Calculated properties

r²SCAN predicts that an O atom (bonded to 3 Ga; 3.32 Å from the defect) at interstitial H (charge +1; as a hydroxyl; nearest metals Ga at 2.5 Å, Ga at 2.6 Å, Ga at 2.8 Å, Ga at 2.9 Å and In at 3.1 Å) in a-In-Ga-O (cation ratio In:Ga = 1:2) (remark: such values missed their lab check; a learned potential made the glass; includes a lasting rearrangement of the glass) has a quadrupole coupling C_Q of ¹⁷O of 6.08 MHz and a field-gradient asymmetry η of 0.45.
r²SCAN predicts that an O atom (bonded to 2 In, 1 Ga and 1 Zn; 3.09 Å from the defect) at an O vacancy (charge 0; the missing O was bonded to 1 In, 2 Ga and 1 Zn; nearest metals Ga at 1.5 Å, Zn at 1.8 Å, In at 2.3 Å, Ga at 2.8 Å and Zn at 3.1 Å) in non-crystalline In–Ga–Zn oxide with [In]:[Ga]:[Zn] = 1:4:1 (remark: such values missed their lab check; a learned potential made the glass) has a quadrupole coupling C_Q of ¹⁷O of 1.12 MHz and a field-gradient asymmetry η of 0.21.
HSE06 on r2SCAN geometries gives an O atom (bonded to 4 Zn; 3.58 Å from the defect) at an O vacancy (charge 0; the missing O was bonded to 5 Zn; nearest metals Zn at 1.9 Å, Zn at 2.0 Å, Zn at 2.1 Å, Zn at 2.4 Å and Zn at 2.6 Å) in a-Ga-Zn-O (cation ratio Ga:Zn = 1:5) (remark: such values missed their lab check; a learned potential made the glass) a quadrupole coupling C_Q of ¹⁷O of -2.64 MHz.
HSE06 on r2SCAN geometries gives an O atom (bonded to 2 Ga and 1 Zn; 3.30 Å from the defect) at an O vacancy holding two H (charge 0; as two H on metals; the missing O was bonded to 1 Ga and 3 Zn; nearest metals Ga at 1.8 Å, Zn at 2.1 Å, Zn at 2.2 Å, Zn at 3.1 Å and Zn at 3.2 Å) in a-Ga-Zn-O (cation ratio Ga:Zn = 1:2) (remark: such values missed their lab check; a learned potential made the glass; includes a lasting rearrangement of the glass) a quadrupole coupling C_Q of ¹⁷O of 6.29 MHz.
LAK on r2SCAN geometries gives an O atom (bonded to 2 In and 2 Ga; 3.27 Å from the defect) at an O vacancy with one H 3.5 Å away (charge -1; as H on metal; the missing O was bonded to 1 Ga and 3 Zn; the metals nearest to the vacant site are Zn at 1.5 Å, Ga at 1.7 Å, Zn at 2.0 Å, In at 3.3 Å and Ga at 3.5 Å) in non-crystalline In–Ga–Zn oxide with [In]:[Ga]:[Zn] = 3:2:1 (remark: such values missed their lab check; a learned potential made the glass; metals trap two of the electrons, and in HSE06 such forms are almost never as stable as charge +1) a quadrupole coupling C_Q of ¹⁷O of -1.70 MHz.
HSE06 on r2SCAN geometries predicts that an O atom (bonded to 2 In and 2 Zn; 3.21 Å from the defect) at an O vacancy holding one H (charge -1; as H on metal; the missing O was bonded to 3 In; nearest metals In at 1.9 Å, In at 2.0 Å, In at 2.7 Å, Zn at 3.0 Å and Zn at 3.1 Å) in amorphous In-Zn oxide (In:Zn = 2:1) (remark: such values missed their lab check; a learned potential made the glass; it may ionize in a larger cell; metals trap two of the electrons, and in HSE06 such forms are almost never as stable as charge +1) has a quadrupole coupling C_Q of ¹⁷O of -3.28 MHz.
LAK on r2SCAN geometries predicts that an O atom (bonded to 3 Ga; 3.75 Å from the defect) at interstitial H (charge -1; as H on metal; nearest metals Zn at 1.7 Å, Ga at 1.7 Å, Zn at 2.8 Å, Ga at 3.1 Å and Ga at 3.1 Å) in a-Ga-Zn-O (cation ratio Ga:Zn = 5:1) (remark: such values missed their lab check; a learned potential made the glass; usually not the lowest form at this charge; the sign means little, as η is near 1) has a quadrupole coupling C_Q of ¹⁷O of 5.01 MHz.
r²SCAN predicts that an O atom (bonded to 3 In at 2.06 to 2.12 Å) in a-In-Ga-O (cation ratio In:Ga = 2:1) (quenched structure 7, no defects) (remark: such values missed their lab check; a learned potential made the glass) has a quadrupole coupling C_Q of ¹⁷O of 5.75 MHz and a field-gradient asymmetry η of 0.45.
LAK on r2SCAN geometries predicts that an O atom (bonded to 1 In, 2 Ga and 1 Zn; 2.87 Å from the defect) at an O vacancy with one H 3.9 Å away (charge -1; as H on metal; the missing O was bonded to 2 In and 1 Ga; the metals nearest to the vacant site are In at 1.6 Å, In at 2.0 Å, In at 2.9 Å, In at 3.5 Å and Ga at 3.5 Å) in reduced-density amorphous InGaZnO4 (ρ = 5.24 g cm⁻³) (remark: such values missed their lab check; a learned potential made the glass; metals trap two of the electrons, and in HSE06 such forms are almost never as stable as charge +1; the sign means little, as η is near 1) has a quadrupole coupling C_Q of ¹⁷O of 2.58 MHz.
r²SCAN gives an O atom (bonded to 3 In and 1 Zn; 3.69 Å from the defect) at interstitial H (charge -1; as a hydroxyl; nearest metals Zn at 2.2 Å, Zn at 2.5 Å, Zn at 2.6 Å, In at 2.8 Å and In at 2.9 Å) in amorphous In-Zn oxide (In:Zn = 1:2) (remark: such values missed their lab check; a learned potential made the glass; it may ionize in a larger cell; metals trap two of the electrons, and in HSE06 such forms are almost never as stable as charge +1) a quadrupole coupling C_Q of ¹⁷O of 3.58 MHz and a field-gradient asymmetry η of 0.50.
HSE06 on r2SCAN geometries predicts that an O atom (bonded to 3 In and 1 Ga; 3.42 Å from the defect) at an O vacancy (charge +2; the missing O was bonded to 3 In; nearest metals In at 2.2 Å, In at 2.3 Å, In at 2.4 Å, Ga at 3.6 Å and Ga at 3.8 Å) in a-In-Ga-O (cation ratio In:Ga = 3:1) (remark: such values missed their lab check; a learned potential made the glass; includes a lasting rearrangement of the glass) has a quadrupole coupling C_Q of ¹⁷O of -2.47 MHz.
r²SCAN gives an O atom (bonded to 2 Ga and 1 Zn; 2.69 Å from the defect) at interstitial H (charge -1; as a hydroxyl; nearest metals Ga at 2.5 Å, Zn at 2.5 Å, Zn at 2.5 Å, Ga at 3.0 Å and Ga at 3.0 Å) in amorphous Ga-Zn oxide (Ga:Zn = 2:1) (remark: such values missed their lab check; a learned potential made the glass; metals trap two of the electrons; includes a lasting rearrangement of the glass) a quadrupole coupling C_Q of ¹⁷O of 5.81 MHz and a field-gradient asymmetry η of 0.37.
r²SCAN predicts that an O atom (bonded to 3 Ga; 2.80 Å from the defect) at an O vacancy with one H 2.9 Å away (charge -1; as H on metal; the missing O was bonded to 1 In and 2 Ga; the metals nearest to the vacant site are Ga at 1.4 Å, Ga at 1.6 Å, In at 2.2 Å, Ga at 2.8 Å and Ga at 3.5 Å) in non-crystalline In–Ga–Zn oxide with [In]:[Ga]:[Zn] = 2:3:1 (remark: such values missed their lab check; a learned potential made the glass; metals trap two of the electrons, and in HSE06 such forms are almost never as stable as charge +1) has a quadrupole coupling C_Q of ¹⁷O of 5.41 MHz and a field-gradient asymmetry η of 0.06.
HSE06 on r2SCAN geometries gives an O atom (bonded to 2 Ga and 1 Zn at 1.80 to 1.94 Å) in a-Ga-Zn-O (cation ratio Ga:Zn = 1:1) (quenched structure 8, no defects) (remark: such values missed their lab check; a learned potential made the glass) a quadrupole coupling C_Q of ¹⁷O of 5.42 MHz.
r²SCAN predicts that an O atom (neighbours Ga at 1.98 Å (which has 5 O), In at 2.15 Å (6 O), In at 2.17 Å (6 O), In at 2.25 Å (5 O); 2.03 Å from the defect) at an O vacancy holding one H (charge +1; as H on metal; the missing O was bonded to 2 In and 2 Ga; nearest metals Ga at 1.6 Å, In at 2.2 Å, In at 2.3 Å, Ga at 2.6 Å and Ga at 3.6 Å) in a-In-Ga-O (cation ratio In:Ga = 1:1) (remark: such values missed their lab check; a learned potential made the glass) has a quadrupole coupling C_Q of ¹⁷O of 2.74 MHz and a field-gradient asymmetry η of 0.74.
LAK on r2SCAN geometries predicts that an O atom (bonded to 1 In, 1 Ga and 2 Zn; 2.73 Å from the defect) at an O vacancy (charge 0; the missing O was bonded to 2 In and 1 Zn; nearest metals In at 2.0 Å, Zn at 2.3 Å, In at 2.6 Å, Zn at 2.6 Å and In at 3.0 Å) in non-crystalline In–Ga–Zn oxide with [In]:[Ga]:[Zn] = 2:1:3 (remark: such values missed their lab check; a learned potential made the glass; it may ionize in a larger cell) has a quadrupole coupling C_Q of ¹⁷O of -2.15 MHz.
HSE06 on r2SCAN geometries gives an O atom (bonded to 2 Ga; to 3 Ga without the defect; 1.60 Å from the defect) at interstitial H (charge -1; as a hydroxyl; nearest metals Ga at 2.4 Å, Ga at 2.4 Å, Ga at 2.5 Å, Ga at 3.0 Å and Ga at 3.2 Å) in amorphous Ga2O3 (a-Ga2O3) (remark: such values missed their lab check; a learned potential made the glass; metals trap two of the electrons) a quadrupole coupling C_Q of ¹⁷O of 4.95 MHz.
r²SCAN predicts that an O atom (bonded to 1 In and 2 Ga; 3.85 Å from the defect) at an O vacancy (charge +2; the missing O was bonded to 1 In and 2 Ga; nearest metals Ga at 2.1 Å, Ga at 2.4 Å, In at 2.5 Å, Ga at 3.6 Å and Ga at 3.6 Å) in a-In-Ga-O (cation ratio In:Ga = 1:5) (remark: such values missed their lab check; a learned potential made the glass; includes a lasting rearrangement of the glass) has a quadrupole coupling C_Q of ¹⁷O of 4.66 MHz and a field-gradient asymmetry η of 0.42.
HSE06 on r2SCAN geometries gives an O atom (bonded to 3 In; to 4 In without the defect; 2.95 Å from the defect) at interstitial H (charge -1; as H on metal; nearest metals In at 1.8 Å, In at 1.9 Å, In at 2.8 Å, Ga at 3.1 Å and In at 3.5 Å) in non-crystalline In–Ga–Zn oxide with [In]:[Ga]:[Zn] = 5:1:6 (remark: such values missed their lab check; a learned potential made the glass; usually not the lowest form at this charge; includes a lasting rearrangement of the glass) a quadrupole coupling C_Q of ¹⁷O of 4.42 MHz.
HSE06 on r2SCAN geometries predicts that an O atom (bonded to 1 In, 1 Ga and 1 Zn; to 2 In, 1 Ga and 1 Zn without the defect; 2.79 Å from the defect) at interstitial H (charge +1; as a hydroxyl; nearest metals Ga at 2.3 Å, In at 2.5 Å, Ga at 2.8 Å, In at 2.9 Å and Zn at 3.0 Å) in amorphous In-Ga-Zn oxide (In:Ga:Zn = 5:1:3) (remark: such values missed their lab check; a learned potential made the glass; includes a lasting rearrangement of the glass) has a quadrupole coupling C_Q of ¹⁷O of 4.96 MHz.
r²SCAN gives an O atom (bonded to 2 In and 2 Zn; 3.80 Å from the defect) at an O vacancy holding one H (charge -1; as H on metal; the missing O was bonded to 3 In and 1 Zn; nearest metals In at 2.1 Å, Zn at 2.3 Å, In at 2.4 Å, In at 2.4 Å and In at 3.1 Å) in non-crystalline In–Ga–Zn oxide with [In]:[Ga]:[Zn] = 1:3:6 (remark: such values missed their lab check; a learned potential made the glass; it may ionize in a larger cell; metals trap two of the electrons, and in HSE06 such forms are almost never as stable as charge +1) a quadrupole coupling C_Q of ¹⁷O of -1.48 MHz and a field-gradient asymmetry η of 0.73.
r²SCAN predicts that an O atom (bonded to 2 In and 1 Zn at 1.90 to 2.12 Å) in amorphous In-Zn oxide (In:Zn = 1:3) (defect-free, quenched sample 5) (remark: such values missed their lab check; a learned potential made the glass) has a quadrupole coupling C_Q of ¹⁷O of -3.05 MHz and a field-gradient asymmetry η of 0.77.